Computed values

MoTbO4F in P21/c, (0 1 0) surface, terminated by O over O, from the bulk band edges by DFT-r2SCAN (remark: 4f levels left out) -> ionization potential 9.16 eV
UP2S7 in Fddd, (1 1 1) surface, terminated by 2 S over S, from the bulk band edges by r2SCAN+rVV10 -> ionization potential 6.12 eV